DFT results

- C10H7NS in P-1, No. 2: HSE06 theoretical bandgap energy 4.0 eV
- FrNa5As2 in Immm, No. 71: r2SCAN+rVV10 theoretical bandgap energy 0.2 eV
- SrRhF5 in P21/c, No. 14: HSE06 theoretical bandgap energy 3.8 eV
- Rb3NdTm2Te6 in C2/m, No. 12: HSE06 (remark: 4f levels left out) theoretical bandgap energy 1.9 eV
- MgZnF4 in Pnc2, No. 30: HSE06 theoretical bandgap energy 7.3 eV
- LiSr2Co2N3 in C2/c, No. 15: HSE06 theoretical bandgap energy 1.9 eV
- MgZn2Al6 in C2/m, No. 12: r²SCAN theoretical bandgap energy 0.0 eV
- Rb2NaFeO4 in C2, No. 5: HSE06 theoretical bandgap energy 2.2 eV
- RbAgYBr5 in C2/c: HSE06 theoretical bandgap energy 4.2 eV
- La2AuAl6Si4 in R-3m, No. 166: r²SCAN theoretical bandgap energy 0.0 eV
- Y6GaSe4 in Cmcm, No. 63: HSE06 theoretical bandgap energy 0.0 eV
- MnRh5S in P4/mmm, No. 123: HSE06 theoretical bandgap energy 0.0 eV